Computed values

Q: What does PBEsol on r2SCAN+rVV10 geometries give for an interstitial O at the 180° domain wall on (010) in polar orthorhombic (Pca21) Hf0.5Zr0.5O2 (tetragonal pattern preserved, polar layers aligned, layered cation ordering alternating along c, charge state -2, defect at (0, 0, 0.5) in the nonpolar parent cell, one defect per 53 Å² of wall area) (remark: not checked against measurements; the defect partly reverses its neighbours; the defect changes its form as the wall passes; a layer can be half reversed, so the wall's places are only nominal; the extra O can hold its layer partly reversed; the wall slides freely from some places; the wall is held partway through a step, so it depends on the defects' spacing; uncorrected for its images' field, which can attract the wall)?
A: The binding energy to the wall (positive if they attract) is 0.072 eV.

Task: estimate the LDA on r2SCAN+rVV10 geometries result for Sc in place of Al at the 180° domain wall on (11-20) in wurtzite AlN (the armchair inversion boundary, charge 0, one defect per 107 Å² of wall) (remark: not checked against measurements).
Answer: binding energy to the wall (positive if they attract) 0.070 eV and size of its energy difference between the two domains 0.000 eV

Task: estimate the r2SCAN+rVV10 result for an O vacancy at the 180° domain wall on (010) in polar orthorhombic (Pca2₁) HfO<sub>2</sub> (local Pbca stacking, sign-flipped tetragonal mode, zero polar-layer offset, charge state +1, defect at x = 0.25, y = 0.75, z = 0.25 in the nonpolar parent cell, O site of coordination number 3, 53 Å² of wall per defect) (remark: not checked against measurements; uncorrected for its images' field, which can attract the wall).
Answer: binding energy to the wall (positive if they attract) 0.000 eV and size of its energy difference between the two domains 0.001 eV